{"formula": "glassy InGaZnO4", "case": "O atom (bonded to 2 Ga and 1 Zn; 3.03 Å from the defect) at an O vacancy holding one H (charge -1; as H on metal; the missing O was bonded to 1 Ga and 2 Zn; nearest metals Ga at 1.8 Å, Zn at 2.1 Å, In at 2.5 Å, Zn at 3.0 Å and Zn at 3.4 Å)", "xc": "DFT (r2SCAN)", "remark": "not checked against measurements; a learned potential made the glass; metals trap two of the electrons, and in HSE06 such forms are almost never as stable as charge +1; includes a lasting rearrangement of the glass; without the cell's charged background, about 0.2 eV higher per unit of positive charge; with the core hole its sign may differ", "initial-state O 1s binding-energy shift (relative to its element's mean in the defect-free film) [eV]": 0.43, "initial-state O 1s binding-energy shift (relative to the same atom without the defect) [eV]": 0.18}